* Zr$_{2}$Se (P4/nmm, No. 129): DFT (r2SCAN) magnetic moment 0.13 μB per atom
* NaPbCu2Br6 (C2/c): r²SCAN+U+rVV10 magnetic moment 0.00 μB per atom
* Ti$_{10}$Sn$_{6}$Si (P-31m, No. 162): DFT (r2SCAN) magnetic moment 0.00 μB per atom
* Rb$_{3}$WF$_{6}$ (P4/mnc, No. 128): r²SCAN+U magnetic moment 0.30 μB per atom
* Na3YF7 (Cm): DFT (r2SCAN) magnetic moment 0.09 μB per atom
* Fe$_{4}$Ni$_{5}$Pt$_{3}$ (P-1, No. 2): DFT (r2SCAN) magnetic moment 1.42 μB per atom
* Cu$_{5}$Mg$_{4}$Te$_{3}$O$_{18}$ (C2/c, No. 15): r²SCAN+U magnetic moment 0.00 μB per atom
* Gd$_{2}$MgCoO$_{6}$ (R-3, No. 148): r²SCAN+U magnetic moment 0.00 μB per atom